Crystal  Symmetry  Case  Theory  Density of states within about 0.2 eV of the Fermi level [states/eV per atom]
trigonal Co2NiSi6  P-3m1, #164  (11-20)-oriented surface, 3.8 Å thick layer  PBEsol  0.517
TiSi  -  (100) thin film, approximately 7 Å thick  PBEsol  0.732
monoclinic PdNi3Si4  P21/m, #11  (010)-oriented surface, 3.4 Å thick layer  PBE  0.619
rhombohedral CuAlPBr  R3m, #160  2D sheet, 1 ML  LDA  0.496